DFT results

With evGW0 from r²SCAN, we obtain for cubic MgRh2S4 (Fd-3m, #227) a least direct gap by evGW0 of 1.89 eV.
With evGW0 from r²SCAN, we obtain for tetragonal Sr2Ag2SeSF2 (P4mm, #99) a least direct gap by evGW0 of 2.74 eV.
With evGW0 from r²SCAN, we obtain for monoclinic PSeBr (P2_1/c, #14) a least direct gap by evGW0 of 3.47 eV.
With evGW0 from r²SCAN, we obtain for monoclinic AlTeF7 (C2/m, #12) a least direct gap by evGW0 of 10.30 eV.
Calculations on orthorhombic BeSiN2 (Pna21) with evGW0 from r²SCAN yield a least direct gap by evGW0 of 7.76 eV.
With evGW0 from r²SCAN, we obtain for Mg2Si2As3P (C2) a least direct gap by evGW0 of 2.20 eV.
Calculations on monoclinic GaBrCl (C2/m, #12) with evGW0 from r²SCAN yield a least direct gap by evGW0 of 5.31 eV.
With evGW0 from r²SCAN, we obtain for orthorhombic ScSbO4 (Pnc2, #30) a least direct gap by evGW0 of 5.21 eV.
Calculations on hexagonal Al5C3N (P6_3/mmc, #194) with evGW0 from r²SCAN yield a least direct gap by evGW0 of 3.50 eV.
With evGW0 from r²SCAN, we obtain for monoclinic Zn3PCl2F (Pm, #6) a least direct gap by evGW0 of 2.99 eV.
Calculations on orthorhombic BaSiSe3 (Pnma, #62) with evGW0 from r²SCAN yield a least direct gap by evGW0 of 3.60 eV.
In the lab, RbF (Fm-3m) shows a band gap of 10.3 eV (rock salt, mostly low-temperature values). With evGW0 from r²SCAN, we obtain for B1 RbF a least direct gap by evGW0 of 10.52 eV.
With evGW0 from r²SCAN, we obtain for triclinic Na3LiWO5 (P-1, #2) a least direct gap by evGW0 of 6.38 eV.
Calculations on dimorphite (As4S3) (Pnma) with evGW0 from r²SCAN yield a least direct gap by evGW0 of 3.54 eV.
Calculations on rhombohedral LaZn3AlTi3O12 (R-3, #148) with evGW0 from r²SCAN yield a least direct gap by evGW0 of 4.69 eV.
With evGW0 from r²SCAN, we obtain for rhombohedral La2GaAlO6 (R-3, #148) a least direct gap by evGW0 of 7.41 eV.
With evGW0 from r²SCAN, we obtain for cubic Ba2InNbO6 (Fm-3m, #225) a least direct gap by evGW0 of 5.82 eV.
With evGW0 from r²SCAN, we obtain for Li2CdSiSe4 (P-421m) a least direct gap by evGW0 of 3.92 eV.
Calculations on monoclinic Li6CdGe3Te2Se4S4 (C2, #5) with evGW0 from r²SCAN yield a least direct gap by evGW0 of 3.52 eV.
Measurements on In0.25Ga0.75As (alloy, F-43m) find a band gap of 1.18 eV (film, strained on GaAs, optical measurement). Calculations on tetragonal ordered In0.25Ga0.75As (I-42m, #121) with evGW0 from r²SCAN yield a least direct gap by evGW0 of 1.19 eV.
With evGW0 from r²SCAN, we obtain for cubic Si4CS6 (F-43m, #216) a least direct gap by evGW0 of 3.10 eV.
With evGW0 from r²SCAN, we obtain for orthorhombic ordered MgSe0.5S0.5 (Pmc2_1, #26) a least direct gap by evGW0 of 5.24 eV.
With evGW0 from r²SCAN, we obtain for orthorhombic TaO(PO4) (Pnma, #62) a least direct gap by evGW0 of 5.76 eV.
With evGW0 from r²SCAN, we obtain for monoclinic LiAgScInO4 (P2_1/m, #11) a least direct gap by evGW0 of 3.69 eV.